Task: estimate the r2SCAN result for dolomite-type SrSn(BO3)2 (R-3, no. 148).
Answer: calculated Kane parameter Ep for the transition across the lowest direct bandgap 2.76 eV

Q: What does r2SCAN give for Zn2WO4 (Imm2, no. 44) (gap: G0W0, wavelength: 248, thickness: 500)?
A: The calculated Kane parameter Ep for the transition across the lowest direct bandgap is 0.00 eV.

Task: estimate the r2SCAN result for zincblende cadmium selenide.
Answer: calculated Kane parameter Ep for the transition across the lowest direct bandgap 10.20 eV

Task: estimate the r2SCAN+rVV10 result for ZnAlSbTe (R3m, no. 160).
Answer: calculated Kane parameter Ep for the transition across the lowest direct bandgap 1.97 eV

Q: What does r2SCAN+U give for Sr4Ni3O9 (P321, no. 150)?
A: The calculated Kane parameter Ep for the transition across the lowest direct bandgap is 0.01 eV, the calculated optical absorption edge minus bandgap is 0.15 eV, the birefringence at a wavelength of 589 nm is 0.289 and the refractive index at 589 nm is 2.84.

Q: What does r2SCAN give for La3BiO6 (R-3, no. 148) (gap: HSE06, wavelength: 589, thickness: 500)?
A: The calculated Kane parameter Ep for the transition across the lowest direct bandgap is 0.01 eV.

Task: estimate the r2SCAN result for Ca2TmNbO6 (Imm2, no. 44) (gap: HSE06, wavelength: 193, thickness: 500) (remark: 4f levels left out).
Answer: calculated Kane parameter Ep for the transition across the lowest direct bandgap 0.01 eV

Q: What does r2SCAN give for lithium nitridoborate (P42/mnm, no. 136) (gap: HSE06, wavelength: 589, thickness: 500)?
A: The calculated Kane parameter Ep for the transition across the lowest direct bandgap is 1.52 eV.

Q: What does r2SCAN give for Ag3SbO4 (P4122, no. 91) (gap: HSE06, wavelength: 589, thickness: 500)?
A: The calculated Kane parameter Ep for the transition across the lowest direct bandgap is 0.00 eV.

Task: estimate the r2SCAN result for pyrochlore Y2Pt2O7 (gap: HSE06, wavelength: 275, thickness: 500).
Answer: calculated Kane parameter Ep for the transition across the lowest direct bandgap 0.02 eV

Q: What does r2SCAN+rVV10 give for Te4O9 (R-3, no. 148)?
A: The calculated Kane parameter Ep for the transition across the lowest direct bandgap is 0.02 eV and the calculated optical absorption edge minus bandgap is 0.18 eV.

Task: estimate the r2SCAN+U result for CaMnSnO4 (Pnma, no. 62).
Answer: calculated Kane parameter Ep for the transition across the lowest direct bandgap 0.04 eV, calculated optical absorption edge minus bandgap 0.80 eV, birefringence at a wavelength of 589 nm 0.071 and refractive index at 589 nm 2.10

Task: estimate the r2SCAN result for cadmium orthosilicate (Pnma, no. 62) (gap: HSE06, wavelength: 420, thickness: 500).
Answer: calculated Kane parameter Ep for the transition across the lowest direct bandgap 0.00 eV

Task: estimate the r2SCAN+rVV10 result for Mg3SbN (Pm-3m, no. 221).
Answer: calculated Kane parameter Ep for the transition across the lowest direct bandgap 3.64 eV

Task: estimate the r2SCAN result for Mg4CdTe5 (I-4, no. 82).
Answer: calculated Kane parameter Ep for the transition across the lowest direct bandgap 12.28 eV

Q: What does r2SCAN give for As4Te3S3 (Pmc21, no. 26)?
A: The calculated Kane parameter Ep for the transition across the lowest direct bandgap is 0.87 eV.

Task: estimate the r2SCAN result for SnGeO4 (I41md, no. 109).
Answer: calculated Kane parameter Ep for the transition across the lowest direct bandgap 0.00 eV

Q: What does r2SCAN give for strontium yttrium niobate (P21/c, no. 14) (gap: HSE06, wavelength: 589, thickness: 500)?
A: The calculated Kane parameter Ep for the transition across the lowest direct bandgap is 0.00 eV.

Q: What does r2SCAN give for MgCd2Te3 (Cc, no. 9) (gap: G0W0, wavelength: 248, thickness: 500)?
A: The calculated Kane parameter Ep for the transition across the lowest direct bandgap is 11.62 eV.

Q: What does r2SCAN give for LuAM (LuAM) (gap: HSE06, wavelength: 589, thickness: 500)?
A: The calculated Kane parameter Ep for the transition across the lowest direct bandgap is 3.27 eV.

Task: estimate the r2SCAN+U result for CuZnW2O8 (P1, no. 1) (gap: HSE06, wavelength: 589, thickness: 100).
Answer: calculated Kane parameter Ep for the transition across the lowest direct bandgap 0.01 eV

Q: What does r2SCAN give for hexagonal delafossite copper scandium oxide (gap: HSE06, wavelength: 589, thickness: 500)?
A: The calculated Kane parameter Ep for the transition across the lowest direct bandgap is 1.68 eV.

Task: estimate the r2SCAN result for Ba2Sc2O5 (Ima2, no. 46).
Answer: calculated Kane parameter Ep for the transition across the lowest direct bandgap 0.16 eV

Task: estimate the r2SCAN result for CsMnH3 (P63/mmc).
Answer: calculated Kane parameter Ep for the transition across the lowest direct bandgap 0.00 eV